Crystal	System	Functional	Remark	Result
free-standing (110) slab of polar orthorhombic (Pca21) ZrO2 with 8 cation layers	polar axis c, with 3 × (O added as a peroxide) on each face per 37 Å² cell	r2SCAN+rVV10	not checked against measurements	relative change in interlayer spacing from the bulk value for cation layers 1 and 2 (layer 1 at the surface, mean of the two faces) 0.1 %; relative change in interlayer spacing from the bulk value for cation layers 2 and 3 (layer 1 at the surface, mean of the two faces) -0.2 %; relative change in interlayer spacing from the bulk value for cation layers 3 and 4 (layer 1 at the surface, mean of the two faces) 0.2 %; relative change in interlayer spacing from the bulk value for cation layers 4 and 5 (layer 1 at the surface, mean of the two faces) -0.3 %
a free-standing (100) film of 8 cation layers cut from tetragonal (P42/nmc) HfO2	indexed on a 3.6 × 3.6 × 5.2 Å cell, with 3 × (O replaced by 2 F) on each face per 37 Å² cell	r2SCAN+rVV10	not checked against measurements; it may have no barrier to the lower form; only metastable	percentage change from bulk in the separation of cation layers 1 and 2 (labelled from the surface whose vacuum level is higher) 10.2 %; percentage change from bulk in the separation of cation layers 2 and 3 (labelled from the surface whose vacuum level is higher) -2.6 %; percentage change from bulk in the separation of cation layers 3 and 4 (labelled from the surface whose vacuum level is higher) 3.1 %; percentage change from bulk in the separation of cation layers 4 and 5 (labelled from the surface whose vacuum level is higher) -1.4 %; percentage change from bulk in the separation of cation layers 5 and 6 (labelled from the surface whose vacuum level is higher) -0.4 %; percentage change from bulk in the separation of cation layers 6 and 7 (labelled from the surface whose vacuum level is higher) 8.9 %
free-standing (111) slab of polar orthorhombic (Pca21) Hf0.5Zr0.5O2 with 5 cation layers	polar axis c, Hf and Zr in alternate planes, with 4 H2O taken up on each face and 1 × (H⁺ taken off on the positive face and H⁺ added on the negative face) per 45 Å² cell	r2SCAN+rVV10	not checked against measurements	Δd_1,2/d_bulk (cation layers counted from the positive-polarization face) -0.5 %; Δd_2,3/d_bulk (cation layers counted from the positive-polarization face) -0.3 %; Δd_3,4/d_bulk (cation layers counted from the positive-polarization face) -0.1 %; Δd_4,5/d_bulk (cation layers counted from the positive-polarization face) -0.3 %
freestanding Ga2O3 membrane with (-201) faces and 8 cation layers, taken from the β polymorph (C2/m)	indexed on a 12.2 × 3.0 × 5.8 Å cell, bare	r2SCAN+rVV10	this method missed its lab check	relative change in interlayer spacing from the bulk value for cation layers 1 and 2 (layer 1 at the surface, mean of the two faces) -26.6 %; relative change in interlayer spacing from the bulk value for cation layers 2 and 3 (layer 1 at the surface, mean of the two faces) 5.9 %; relative change in interlayer spacing from the bulk value for cation layers 3 and 4 (layer 1 at the surface, mean of the two faces) 0.2 %; relative change in interlayer spacing from the bulk value for cation layers 4 and 5 (layer 1 at the surface, mean of the two faces) -0.7 %
freestanding (110)-oriented film of rocksalt MgO (Fm-3m, 10 cation layers thick)	2×2 cell, with 2 HF taken up on each face per 50 Å² cell	r2SCAN+rVV10	not checked against measurements	relative change in interlayer spacing from the bulk value for cation layers 1 and 2 (layer 1 at the surface, mean of the two faces) -2.7 %; relative change in interlayer spacing from the bulk value for cation layers 2 and 3 (layer 1 at the surface, mean of the two faces) 1.0 %; relative change in interlayer spacing from the bulk value for cation layers 3 and 4 (layer 1 at the surface, mean of the two faces) -0.1 %; relative change in interlayer spacing from the bulk value for cation layers 4 and 5 (layer 1 at the surface, mean of the two faces) 0.0 %; relative change in interlayer spacing from the bulk value for cation layers 5 and 6 (layer 1 at the surface, mean of the two faces) 0.2 %
anatase TiO2 (100) (bulk I41/amd, free-standing slab, 9 cation layers)	bare	r2SCAN+rVV10	this method missed its lab check	relative change in interlayer spacing from the bulk value for cation layers 1 and 2 (layer 1 at the surface, mean of the two faces) -13.2 %; relative change in interlayer spacing from the bulk value for cation layers 2 and 3 (layer 1 at the surface, mean of the two faces) 9.8 %; relative change in interlayer spacing from the bulk value for cation layers 3 and 4 (layer 1 at the surface, mean of the two faces) -4.8 %; relative change in interlayer spacing from the bulk value for cation layers 4 and 5 (layer 1 at the surface, mean of the two faces) 1.6 %
a free-standing (0001) film of 4 cation layers cut from wurtzite (P63mc) AlN	2×2 cell, with 1 × (N³⁻ added on the positive face and N³⁻ taken off on the negative face) per 33 Å² cell	r2SCAN+rVV10	not checked against measurements	Δd_1,2/d_bulk (cation layers counted from the positive-polarization face) -0.3 %; Δd_2,3/d_bulk (cation layers counted from the positive-polarization face) -0.1 %; Δd_3,4/d_bulk (cation layers counted from the positive-polarization face) -1.0 %